{"compound": "CoAu3Cu2Sn6", "space_group": "P-3m1", "method": "PBEsol", "frequency of the lowest Γ-point optical mode (negative values denote imaginary frequencies) [cm⁻¹]": 38.68}
{"compound": "(100) orthorhombic PtNiSi₂ surface", "space_group": "#31", "system": "7.0 Å thick film", "method": "LDA", "E_vac − E_F [eV]": 5.0}